Simulation summary

- HfPtSi (Pnma): HSE06+SOC intrinsic electrical conductivity in the c direction divided by the relaxation time at 300 K 9.9 ×10¹⁸ per Ω m s, intrinsic electrical conductivity in the c direction divided by the relaxation time at 600 K 16 ×10¹⁸ per Ω m s, intrinsic electrical conductivity in the c direction divided by the relaxation time at 900 K 23 ×10¹⁸ per Ω m s
- La2N2Se (C2/c), at 300 K: r²SCAN phonon frequency at 50% of cumulative κ_lat (grain size 100 nm) 69 1/cm, phonon frequency at 90% of cumulative κ_lat (grain size 100 nm) 240 1/cm
- CrTiVSe4 (Cm): r²SCAN avg. on-site spring constant k of Cr 142 N/m, avg. on-site spring constant k of Ti 135 N/m, avg. on-site spring constant k of V 125 N/m, avg. on-site spring constant k of Se 133 N/m
- Na6MnSe4 (P63mc), at 300 K: r²SCAN+rVV10 lattice contribution to the thermal conductivity 0.99 W m⁻¹ K⁻¹, isotope-pure lattice thermal conductivity (LTC) 1.0 W m⁻¹ K⁻¹, κ_L at 100 nm grain size 0.82 W m⁻¹ K⁻¹, lattice contribution to the thermal diffusivity 0.61 mm²/s, volumetric heat capacity at constant volume 1.63 MJ/(m³ K), heat-capacity-weighted anharmonic phonon linewidth as a percentage of frequency 4.0
- Ba2MnSnO6 (Fm-3m): r²SCAN+U and HSE06 wavenumber ν̃ of the most intense IR line 513 1/cm, absolute infrared intensity of the most intense band 5057 km/mol, infrared intensity sum 12064 km/mol, frequency of the highest polar LO mode 685 1/cm
- Ho2SiO4Se (Pbcm), at 300 K: r²SCAN third-order force as a percentage of the second-order force for classical thermal displacements 14, percent of heat-carrying phonon scattering due to four-phonon processes 4, coherence contribution to lattice thermal conductivity in percent 10
- BaSrPdO3 (C2/m): r²SCAN Ba-projected mean phonon frequency 110 1/cm, Sr-projected mean phonon frequency 140 1/cm, Pd-projected mean phonon frequency 186 1/cm, O-projected mean phonon frequency 337 1/cm
- Cu2ZnSiSe2S2 (Fmm2): r²SCAN Cu-projected mean phonon frequency 122 1/cm, Zn-projected mean phonon frequency 138 1/cm, Si-projected mean phonon frequency 361 1/cm, Se-projected mean phonon frequency 168 1/cm, S-projected mean phonon frequency 279 1/cm
- epsilon-Ag3Sn (Pmmn): r²SCAN superconducting Tc (mu* = 0.10) 0.15 K, superconducting Tc (mu* = 0.16) 0.00 K
- ordered Mg0.5Hg0.5S (Cm): r²SCAN+SOC Seebeck coefficient α (undoped, direction of maximum σ, T = 900 K) -395 uV/K, Seebeck coefficient S of the undoped material at 900 K along the axis of second-highest conductivity -746 uV/K, thermoelectric power of the undoped crystal along its least conducting principal axis at 900 K -725 uV/K
- KPrGeSe4 (P21): r²SCAN and r²SCAN+rVV10 frequency of the highest polar LO mode 317 1/cm
- KAlP4O12 (C2/m): r²SCAN (remark: without LO-TO splitting) highest phonon wavenumber at q = 0 (without LO–TO splitting) 1330 1/cm
- SnPO3F (P21/c), electrons: r²SCAN+SOC Seebeck coefficient α for a doping density of 1e+18/cm³ at 600 K -535 uV/K, Seebeck coefficient α for a doping density of 1e+19/cm³ at 600 K -338 uV/K, Seebeck coefficient α for a doping density of 1e+20/cm³ at 600 K -156 uV/K, Seebeck coefficient α for a doping density of 1e+21/cm³ at 600 K -42 uV/K
- V4SiSe4S4 (F-43m): r²SCAN calculated band-gap energy 0.28 eV
- InGa2As3 (Cc), at 600 K: r²SCAN+rVV10 third-order force as a percentage of the second-order force for classical thermal displacements 24, percent of heat-carrying phonon scattering due to four-phonon processes 17, coherence contribution to lattice thermal conductivity in percent 3
- MgZnTe2 (Pmn21): r²SCAN+rVV10 r.m.s. amplitude of vibration of magnesium parallel to the a axis at 298 K 0.146 Å, b-axis RMS displacement of Mg at 298 K 0.137 Å, Mg c-axis RMS displacement at 298 K 0.145 Å, r.m.s. amplitude of vibration of zinc parallel to the a axis at 298 K 0.135 Å, b-axis RMS displacement of Zn at 298 K 0.141 Å, Zn c-axis RMS displacement at 298 K 0.132 Å